crystal; system; theory; remark; result
interstitial O in amorphous In-Ga-Zn-O with an In:Ga:Zn atomic ratio of 2:3:1; at a site where it rests at charge 0 as a peroxide ion, with O bonded to Ga at 1.89 Å, In at 2.37 Å, and O bonded to Ga at 1.94 Å, In at 2.20 Å, Fermi level at the conduction band minimum, against ½O2; r²SCAN; "a learned potential made the glass; not checked against measurements, and a related check on crystals missed; a single hole may be bound too weakly; one site in one model"; formation energy at charge -1 0.34 eV
atomic N adsorbed on Si-terminated hexagonal MoSi2(10-11); -; r2SCAN+rVV10//rev-vdW-DF2; the same calculation in rev-vdW-DF2 missed its lab check; ΔE_form (ref. NH3(g) and H2(g)) 0.50 eV